## ceria (CeO2), Au interstitial defect (Au_i)
DD-RSH-CAM results
nearest-neighbor Au-O distance (charge state +5): 2.01 Å
nearest-neighbor Au-O distance (charge state +3): 2.00 Å
nearest-neighbor Au-O distance (charge state +1): 2.43 Å
nearest-neighbor Au-O distance (charge state 0): 2.44 Å

## orthorhombic PbZrO3, Au incorporated on the Pb sublattice (Au_Pb), 4h Wyckoff site, 8 O neighbours, mean distance 2.73 Å
DD-RSH-CAM results
remark: this charge state isn't settled
nearest-neighbor Au-O distance (charge state +3): 1.99 Å
magnitude of the Au displacement from its lattice site for defect charge +3: 1.32 Å
nearest-neighbor Au-O distance (charge state +1): 1.97 Å
magnitude of the Au displacement from its lattice site for defect charge +1: 1.34 Å
nearest-neighbor Au-O distance (charge state -1): 2.22 Å
magnitude of the Au displacement from its lattice site for defect charge -1: 0.49 Å

## tetragonal PbTiO3 (P4mm), interstitial Au
r2SCAN results
nearest-neighbor Au-O distance (charge state +3): 1.98 Å
nearest-neighbor Au-O distance (charge state +1): 2.06 Å

## Pb2ZrTiO6 (R3m), Au incorporated on the Pb sublattice (Au_Pb), at the 3a Wyckoff position with 9 O nearest neighbours, average distance 2.77 Å
DD-RSH-CAM results
remark: this charge state isn't settled
nearest-neighbor Au-O distance (charge state +3): 1.97 Å
magnitude of the Au displacement from its lattice site for defect charge +3: 1.63 Å
nearest-neighbor Au-O distance (charge state +1): 1.98 Å
magnitude of the Au displacement from its lattice site for defect charge +1: 1.46 Å
nearest-neighbor Au-O distance (charge state -1): 2.63 Å
magnitude of the Au displacement from its lattice site for defect charge -1: 0.29 Å